{"formula": "K2MgZnSTe2", "sg": "Cm", "xc": "TM", "remark": "doubtful: it includes the strain energy of another functional's geometry", "formation enthalpy [eV atom⁻¹]": -1.0}
{"formula": "rhombohedral ScKTe2", "sg": "R3m, #160", "xc": "revTPSS", "remark": "doubtful: it includes the strain energy of another functional's geometry", "formation enthalpy [eV atom⁻¹]": -1.2}
{"formula": "orthorhombic Hf2CuAl", "sg": "Pmmm, #47", "xc": "HSE06", "remark": "doubtful: it includes the strain energy of another functional's geometry", "formation enthalpy [eV atom⁻¹]": -0.2}
{"formula": "tetragonal AgY2", "sg": "P4/mmm, #123", "xc": "HSE06", "remark": "doubtful: it includes the strain energy of another functional's geometry", "formation enthalpy [eV atom⁻¹]": -0.2}